When Ir2NiRu5Cu4 (Cm, monoclinic) is calculated with MACE-MPA-0 (machine-learned potential), the aggregate shear-wave velocity VS is 2.941 km/s and the Debye temperature from elastic constants is 412.3 K.
We ran HSE06 on the (010) facet of GaAl2P3 (Cmc21, orthorhombic) (10.0 Å slab) and found that its VBM depth below vacuum is 6.02 eV.
We ran PBEsol on a neutral Cd vacancy defect (Vac_Cd) (site 1 of 2) in MgCd2Zn3Te6 (Cm, monoclinic) (supercell of 36 atoms) (remark: doubtful) and found that its M_tot per cell is 0.419 μB and its maximum spin magnetic moment on a single atom is 0.060 μB.
We ran PBEsol on a substitutional Cl impurity at the B site (Cl_B) in PtB (R-3m, rhombohedral) (1-in-14 replacement) and found that its DOS within ~0.4 eV of EF is 0.265 states/eV per atom.
We ran r²SCAN on the (0001) facet of Ni2CuGe4 (R-3m, rhombohedral) (16.2 Å slab) and found that its DOS within ~0.2 eV of EF is 0.422 states/eV per atom.
When the (110) facet of TiPd4 (I4/m, tetragonal) (13.1 Å slab) is calculated with PBEsol, the DOS within ~0.2 eV of EF is 0.904 states/eV per atom.
When a neutral Ge-on-N antisite (Ge_N) in Ca3GeN (Pm-3m, cubic) (supercell of 35 atoms) is calculated with r²SCAN, the average outward relaxation of the first-neighbor shell around the defect is 0.278 Å and the maximum host-atom displacement is 0.279 Å.
We ran PBEsol on the (010) facet of Mg8Au3Bi2 (Cmmm, orthorhombic) (14.6 Å slab) and found that its DOS within ~0.2 eV of EF is 0.369 states/eV per atom.